Calculated properties

With r2SCAN, we obtain for the 99Ru Mössbauer resonance in TlZnRuF6 (Imma, #74) an isomer shift against Ru metal (Ru) of -0.76 mm/s, a quadrupole coupling (Ru) of -1.72 mm/s, a field gradient Vzz (Ru) of -22.2 ×10²¹ V/m² and a field gradient's asymmetry (Ru) of 0.27.

With r2SCAN, we obtain for the 99Ru Mössbauer resonance in Y2CoRuGa (Imm2, #44) an isomer shift against Ru metal (Ru) of 0.04 mm/s, a quadrupole coupling (Ru) of 0.64 mm/s, a field gradient Vzz (Ru) of 8.28 ×10²¹ V/m² and a field gradient's asymmetry (Ru) of 0.67.